Calculated properties

We ran rev-vdW-DF2 on an ordered monolayer of the sulfonic acid C6H6O3S (R-SO3H → RSO3* + H*, R = phenyl, H* on a surface anion) on bare MgO(100) (3.79 molecules per nm², 2 per cell) and found that its average number of bonds between adsorbate and surface, Nb is 2.5 per molecule and its mean d(O_mol–Mg_surf) is 2.17 angstrom. When an ordered monolayer of the thiol C2H6S (R-SH → RS* + ½ H2, R = ethyl) on bare Pt(111) (5 molecules per nm², 1 per cell) is calculated with rev-vdW-DF2, the average number of bonds between adsorbate and surface, Nb is 2 per molecule and the mean d(S_mol–Pt_surf) is 2.31 angstrom.